Calculated properties

r2SCAN gives a neutral N vacancy in antiperovskite Ce3AlN (Pm-3m) (N-rich) a defect formation enthalpy ΔH<sub>f</sub> of 4.1 eV.
r2SCAN predicts that a C interstitial defect (C<sub>i</sub>) in rhombohedral ordered In<sub>0.5</sub>Al<sub>0.5</sub>O (R-3m) (remark: may include the filling of a band) has a binding energy of a single interstitial C atom of -6.03 eV.
r2SCAN predicts that a (001) slab of orthorhombic Cu<sub>3</sub>In (Pmmn) has a WF of 4.3 eV.
DD-RSH-CAM with spin-orbit coupling predicts that chalcopyrite AGSe has a computed energy gap of 1.8 eV. Experiment gives it a band gap of 1.8 eV (chalcopyrite, 298 K, direct).